Calculated properties

r2SCAN gives Sr6NbO8 (space group #225) a nearest-neighbour bond length d(Nb–O) of 2.11 angstrom and a nearest-neighbour bond length d(Sr–O) of 2.53 angstrom.
r2SCAN+U predicts that NiSeO3 (space group #62) has a nearest-neighbour bond length d(Se–O) of 1.72 angstrom and a nearest-neighbour bond length d(Ni–O) of 2.07 angstrom.
r2SCAN predicts that brannerite-type MgV2O6 has a nearest-neighbour bond length d(V–O) of 1.65 angstrom and a nearest-neighbour bond length d(Mg–O) of 2.03 angstrom.
r2SCAN gives LaRhSn (space group #189) a nearest-neighbour bond length d(Rh–Sn) of 2.80 angstrom and a nearest-neighbour bond length d(La–Rh) of 3.10 angstrom.
r2SCAN+rVV10 predicts that SrPb2O2Br2 (space group #12) has a nearest-neighbour bond length d(Pb–O) of 2.26 angstrom, a nearest-neighbour bond length d(Sr–O) of 2.42 angstrom and a nearest-neighbour bond length d(Sr–Br) of 3.02 angstrom.
r2SCAN predicts that TiAs (space group #194) has a nearest-neighbour bond length d(Ti–As) of 2.53 angstrom.
r2SCAN+rVV10 gives Ni3P2S8 (space group #164) a nearest-neighbour bond length d(P–S) of 1.92 angstrom and a nearest-neighbour bond length d(Ni–S) of 2.21 angstrom.
r2SCAN gives Ba2Ca(BO3)2 (space group #12) a nearest-neighbour bond length d(B–O) of 1.38 angstrom, a nearest-neighbour bond length d(Ca–O) of 2.31 angstrom and a nearest-neighbour bond length d(Ba–O) of 2.77 angstrom.
r2SCAN+U predicts that BaFe3(PO4)3 (space group #74) has a nearest-neighbour bond length d(P–O) of 1.52 angstrom, a nearest-neighbour bond length d(Fe–O) of 2.00 angstrom and a nearest-neighbour bond length d(Ba–O) of 2.73 angstrom.
r2SCAN gives Ba3IrO5 (space group Immm) a nearest-neighbour bond length d(Ir–O) of 1.94 angstrom and a nearest-neighbour bond length d(Ba–O) of 2.65 angstrom.
r2SCAN+rVV10 gives W3MoSe8 (space group #187) a nearest-neighbour bond length d(Mo–Se) of 2.53 angstrom and a nearest-neighbour bond length d(W–Se) of 2.53 angstrom.
r2SCAN+rVV10 gives SbPO4 (space group #11) a nearest-neighbour bond length d(P–O) of 1.52 angstrom and a nearest-neighbour bond length d(Sb–O) of 2.00 angstrom.
r2SCAN gives monoclinic Cr3Se4 (space group #12) a nearest-neighbour bond length d(Cr–Se) of 2.50 angstrom.
r2SCAN+rVV10 predicts that Ca4Te3 (space group #166) has a nearest-neighbour bond length d(Ca–Te) of 3.15 angstrom.
r2SCAN+rVV10 predicts that Au(SeO3)Cl (space group #2) has a nearest-neighbour bond length d(Se–O) of 1.71 angstrom, a nearest-neighbour bond length d(Au–O) of 1.98 angstrom and a nearest-neighbour bond length d(Au–Cl) of 2.27 angstrom.
r2SCAN+U gives Mg2NiO3 (space group C2/m) a nearest-neighbour bond length d(Mg–O) of 2.09 angstrom and a nearest-neighbour bond length d(Ni–O) of 2.11 angstrom.
r2SCAN+rVV10 predicts that Gd2SBr2 (space group #166) has a nearest-neighbour bond length d(Gd–S) of 2.73 angstrom and a nearest-neighbour bond length d(Gd–Br) of 2.94 angstrom.
r2SCAN predicts that LaCuOSe (space group #129) has a nearest-neighbour bond length d(La–O) of 2.38 angstrom and a nearest-neighbour bond length d(Cu–Se) of 2.51 angstrom.
r2SCAN+rVV10 predicts that BaCoGa (space group #11) has a first-neighbor distance r(Co–Co) of 2.32 angstrom, a nearest-neighbour bond length d(Co–Ga) of 2.41 angstrom and a nearest-neighbour bond length d(Ba–Co) of 3.01 angstrom.
r2SCAN predicts that SrIrO4 (space group C2/c) has a nearest-neighbour bond length d(Ir–O) of 1.85 angstrom and a nearest-neighbour bond length d(Sr–O) of 2.47 angstrom.
r2SCAN+rVV10 gives SrBi2O4 (space group #12) a nearest-neighbour bond length d(Bi–O) of 2.01 angstrom and a nearest-neighbour bond length d(Sr–O) of 2.49 angstrom.
r2SCAN+rVV10 gives HfNAt (space group #59) a nearest-neighbour bond length d(Hf–N) of 2.13 angstrom and a nearest-neighbour bond length d(Hf–At) of 3.03 angstrom.
r2SCAN+rVV10 gives MgCd2ZnTe4 (space group #82) a nearest-neighbour bond length d(Zn–Te) of 2.64 angstrom, a nearest-neighbour bond length d(Mg–Te) of 2.77 angstrom and a nearest-neighbour bond length d(Cd–Te) of 2.82 angstrom.
r2SCAN gives Fe5Ni3 (space group #65) a nearest-neighbour bond length d(Fe–Ni) of 2.37 angstrom and a first-neighbor distance r(Fe–Fe) of 2.45 angstrom.
r2SCAN+rVV10 predicts that Sr2AuAl (space group #160) has a nearest-neighbour bond length d(Au–Al) of 2.61 angstrom, a nearest-neighbour bond length d(Sr–Au) of 3.32 angstrom and a nearest-neighbour bond length d(Sr–Al) of 3.33 angstrom.
r2SCAN gives Ga2TiF8 (space group #12) a nearest-neighbour bond length d(Ga–F) of 1.86 angstrom and a nearest-neighbour bond length d(Ti–F) of 1.88 angstrom.
r2SCAN gives ScZr5N6 (space group C2/m) a nearest-neighbour bond length d(Sc–N) of 2.25 angstrom and a nearest-neighbour bond length d(Zr–N) of 2.27 angstrom.
r2SCAN+rVV10 gives 4Hc-TaSe2 a nearest-neighbour bond length d(Ta–Se) of 2.60 angstrom.
r2SCAN+U predicts that ScVO3 (space group Pnma) has a nearest-neighbour bond length d(V–O) of 1.97 angstrom and a nearest-neighbour bond length d(Sc–O) of 2.03 angstrom.
r2SCAN predicts that Ba2TiNbO6 (space group #225) has a nearest-neighbour bond length d(Ti–O) of 2.02 angstrom, a nearest-neighbour bond length d(Nb–O) of 2.03 angstrom and a nearest-neighbour bond length d(Ba–O) of 2.86 angstrom.
r2SCAN gives Ca3CoRhO6 (space group #167) a nearest-neighbour bond length d(Rh–O) of 2.00 angstrom, a nearest-neighbour bond length d(Co–O) of 2.12 angstrom and a nearest-neighbour bond length d(Ca–O) of 2.31 angstrom.
r2SCAN+rVV10 gives Sr14Sn3As12 (space group #146) a nearest-neighbour bond length d(Sn–As) of 2.62 angstrom and a nearest-neighbour bond length d(Sr–As) of 3.08 angstrom.